Computed values

CsAg<sub>2</sub>TlSe<sub>2</sub> (P-3m1, No. 164) by GAM => bulk modulus B<sub>0</sub> 23 GPa